Crystal; Space group; Method; Result
SrMnSnSb; Cmcm; vdW-DF-cx; "mean density of states in a window of roughly ±0.4 eV centred on EF 0.634 states/eV per atom; electron spin polarization in an energy window around EF -27.48 %; largest single-site spin moment (m_max) 3.752 μB"
titanium(II) oxide; P6̄2m; GGA-PBEsol; lowest optical-branch frequency at the BZ center (negative for an imaginary mode) 253.6 cm⁻¹
AgCu₂Sn; Amm2; GGA-PBEsol; average volume per atom 15.4 A^3/atom
K₄SeSO₆; P3m1; HSE; theoretical electronic band gap 5.81 eV